Calculated properties

an O vacancy near the interface of amorphous SiO2 on amorphous InGaZnO4, 3.0 Å into the amorphous SiO2 from interface 2, at a site bonded to 2 Si | TASK (remark: one site in one model; one charge is only metastable; not converged with the cell's size; the same calculation in HSE06 missed its lab check) | ε(+2/+1) − E_VBM, a-InGaZnO₄ 4.88 eV | ε(+2/0) − E_VBM, a-InGaZnO₄ 3.32 eV
V_O + N near the interface of a-Al₂O₃ on a-InGaZnO₄, 5.1 Å from interface 2 on the amorphous Al₂O₃ side | HISS (remark: one site in one model; includes a wider rearrangement of the stack; the same calculation in HSE06 missed its lab check) | ε(+2/+1) − E_VBM, a-InGaZnO₄ 2.79 eV | ε(+2/0) − E_VBM, a-InGaZnO₄ 2.69 eV | ε(+1/0) − E_VBM, a-InGaZnO₄ 2.59 eV